DFT results

* ScNb$_{2}$Rh$_{9}$ (P4/mmm), substitutional platinum impurity at the rhodium site (site 4 of 4), dopant: Pt, 2.78%: PBEsol DOS near E$_{F}$ (about ±0.4 eV) 0.786 states/eV per atom